{"formula": "Ag3Cu3In2", "sg": "Pmm2", "case": "Cd substituting for In (site 2 of 2), 25% Cd", "xc": "r²SCAN", "density of electronic states g(E) within roughly 0.4 eV on either side of the Fermi level [states/eV per atom]": 0.284}
{"formula": "Ge5SiTa3", "sg": "C2", "xc": "rVV10", "density of electronic states g(E) within roughly 0.4 eV on either side of the Fermi level [states/eV per atom]": 0.315}
{"formula": "NaSbTe2", "sg": "R-3m", "case": "neutral antimony vacancy, 28-atom simulation cell, with respect to the elemental phases", "xc": "vdW-DF-C09", "remark": "doubtful: it includes the strain energy of another functional's geometry", "energy of formation [eV]": 2.68}
{"formula": "ordered Hf0.5Zr0.5O2", "sg": "Pc", "xc": "AM05", "remark": "doubtful: it includes the strain energy of another functional's geometry", "formation energy per atom [eV atom⁻¹]": -3.52}
{"formula": "IrNiSi2", "sg": "Pmn21", "xc": "RPBE", "remark": "doubtful: it includes the strain energy of another functional's geometry", "formation energy per atom [eV atom⁻¹]": -0.58}
{"formula": "TiGeSi2N4O2", "sg": "P1", "xc": "SevenNet-l3i5 (machine-learned potential)", "elastic Debye temperature θD [K]": 585.3}
{"formula": "L12 CuNi3", "xc": "PBEsol", "remark": "doubtful", "net magnetic moment μ [μB per atom]": 0.33}
{"formula": "Al3La3N2O6", "sg": "Cm", "xc": "PBEsol", "lattice parameter a [Å]": 12.15, "unit cell dimension b [Å]": 5.845, "unit-cell edge length c [Å]": 7.157}